DFT results

rev-vdW-DF2 run on pristine (10-10) facet of Ru, ordered monolayer of the thiol C8H18S (R-SH → RS* + ½ H2, R = octyl), surface density 4.36 molecules per nm², 1 in each cell (remark: this kind of calculation missed its lab check; such tilts were far too large) finished: chain tilt with respect to the substrate normal = 42 degrees
rev-vdW-DF2 run on bare rutile TiO2(110), ordered monolayer of the thiol C11H22S (R-SH → RS* + H*, R = undec-10-enyl, H* on a surface anion), 2.61 molecules per nm², 1 per cell (remark: this kind of calculation missed its lab check; sensitive to the slab's thickness; such tilts were far too large; protons moved, so the layer isn't quite the equation's product) finished: chain tilt with respect to the substrate normal = 64 degrees